Formula; Space group; Case; Method; Remark; Result
K3ZnF6; I4/m; -; HSE; -; density of electronic states g(E) within roughly 0.4 eV on either side of the Fermi level 0.519 states/eV per atom
SrPdIn; Pnma, #62; Pd-site Pt, site fraction 1/8; PET-OMat-S (machine-learned potential); -; energy of substitution -0.37 eV
Cu2ZnSiO4; C2/m, #12; O-site F (4-fold site), site fraction 1/16; r2SCAN+rVV10; -; energy of substitution 1.04 eV
ZrTiVSe6; Cm; -; vdW-DF2; -; E_form -1.01 eV per atom
ZrTi2SiO8; Cmmm, #65; neutral vacant Si site, 48-site supercell; r2SCAN0; -; "computed widest gap in the density of states around E_F 1.908 eV; computed highest occupied to lowest unoccupied eigenvalue gap 1.196 eV; total spin magnetic moment of the cell 4 μ_B; maximum site-projected spin moment 0.710 μ_B"
La3IrNi2Sn3; P-62m; -; BEEF-vdW; doubtful: it includes the strain energy of another functional's geometry; E_form -0.69 eV per atom
ZrTa2NbN4; P4mm; Sn substituting for Zr, 1 in 4; MACE-MPA-0 (machine-learned potential); -; energy of substitution 5.83 eV
Sr2BeP2(100); Cmc21, #36; 7.9 Å thick film; r²SCAN; -; VBM depth below vacuum 3.96 eV
Bi3InTe6; Cm, #8; -; MS0; -; "computed widest gap in the density of states around E_F 0.210 eV; computed highest occupied to lowest unoccupied eigenvalue gap 0.210 eV"
TiMo3; Cmmm, #65; -; r²SCAN; -; "density of electronic states g(E) within roughly 0.2 eV on either side of the Fermi level 0.834 states/eV per atom; average v_F 4.594 10⁵ m/s"
CaLa2P(11-20); R-3m, #166; 6.0 Å thick film; r²SCAN; -; workfunction 2.68 eV
ScCu4Ga3O8; P2/m, #10; Ga-site Si (site 3 of 3), site fraction 1/6; GGA-PBEsol; -; energy of substitution -0.22 eV